C2 on CO-precovered Ru(0001) (7.9 CO/nm²), 1.02 nm² cell; optB88-vdW//rev-vdW-DF2 (remark: the same calculation in rev-vdW-DF2 missed its lab check on clean surfaces); formation energy w.r.t. CH4(g) + H2(g): 3.63 eV; adsorption energy difference from the bare surface (positive if weaker): 0.59 eV
amorphous In-Ga oxide (In:Ga = 1:5), In atom (bonded to 6 O; 2.47 Å from the defect) at interstitial H (charge -1; as H on metal; nearest metals Ga at 1.6 Å, In at 2.5 Å, Ga at 3.0 Å, Ga at 3.2 Å and Ga at 3.5 Å); LAK on r2SCAN geometries (remark: such values missed their lab check, which had only other elements; a learned potential made the glass; usually not the lowest form at this charge); ¹¹⁵In NQCC (C_Q): 112 MHz
freestanding HfO2 membrane with (001) faces and 8 cation layers, derived from the polar oIII polymorph (Pca2_1), polar axis c, with 1 × (OH⁻ added on the positive face and H⁺ added on the negative face) per 26 Å² cell; PBEsol on r2SCAN+rVV10 geometries (remark: not checked against measurements; sensitive to the arrangement of H); vacuum level difference between the polar faces (positive minus negative): 0.27 eV
amorphous InGaO_x (In/Ga = 1/1), O atom (bonded to 2 In and 2 Ga at 1.87 to 2.54 Å), defect-free, quenched sample 1; HSE06 on r2SCAN geometries (remark: such values missed their lab check; a learned potential made the glass); C_Q(¹⁷O): 3.92 MHz